First-principles data

r²SCAN predicts that the (11-20) surface of V3AsTe3 in P63/m (ending in Te over Te, VTe and V, from the bulk band edges) has an IP of 5.4 eV.

r2SCAN+rVV10 gives the (111) face of Ag$_{2}$CdGeTeSe$_{3}$ in Cm (top layer Ag, then Se and Cd, from the bulk band edges) an IP of 5.3 eV.

r2SCAN+rVV10 predicts that the (0001) face of Bi$_{6}$SiTe$_{10}$ in R$\bar{3}$m (top layer Te, then Bi, Te, Bi, Te, Te, Bi, Te and Si, from the bulk band edges) has an IP of 5.1 eV.

r²SCAN gives the (101) face of RhAsO$_{4}$ in I4$_{1}$md (top layer As, then O, from the bulk band edges) an IP of 5.2 eV.

HSE predicts that the (010) face of CuNbO$_{3}$ in P2$_{1}$/c (top layer 2 O, then O, from the bulk band edges) has an IP of 6.3 eV.

r²SCAN predicts that the (10$\bar{1}$) face of double perovskite tricalcium tungstate (top layer O, then O, O and Ca, from the bulk band edges) has an IP of 6.5 eV.

HSE gives the (100) face of SrS$_{2}$ (strontium disulfide) in I4/mcm (top layer a half layer of Sr, then S, from the bulk band edges) an IP of 4.2 eV.

r²SCAN predicts that the (001) face of HgZnS$_{2}$ in P$\bar{4}$m2 (top layer a half layer of Hg, then S, from the bulk band edges) has an IP of 5.6 eV.

HSE predicts that the (20$\bar{1}$) face of Rb$_{2}$WCl$_{6}$ in C2/m (top layer RbCl$_{3}$, then W, from the bulk band edges) has an IP of 5.7 eV.

r2SCAN+rVV10 gives the (100) face of C$_{6}$H$_{6}$Cl$_{2}$FeN$_{2}$S$_{2}$ in C2/c (top layer H, then C, from the bulk band edges) an IP of 3.0 eV.

HSE gives the (-221) surface of Mg4TiN4 in P-1 (ending in Mg4TiN4 over Mg4TiN4, from the bulk band edges) an IP of 4.6 eV.

r²SCAN gives the (001) face of Ag$_{2}$Al$_{2}$SeS$_{3}$ in C2 (top layer Ag, then Se, from the bulk band edges) an IP of 6.0 eV.

r²SCAN gives the (130) surface of Ba3SrO4 in Cmmm (ending in half a plane of Ba over O, from the bulk band edges) an IP of 2.6 eV.

HSE gives the (010) face of SrCaCoF$_{7}$ in Pnma (top layer F, then F and SrCaCoF$_{3}$, from the bulk band edges) an IP of 9.9 eV.

r2SCAN+U predicts that the (001) face of orthorhombic YFO in Pnma (top layer O, then 2 O and Y, from the bulk band edges) has an IP of 5.5 eV.

r²SCAN predicts that the (100) surface of Mg2TiO4 in P4122 (ending in half a plane of O over 2 Mg, from the bulk band edges) has an IP of 6.0 eV.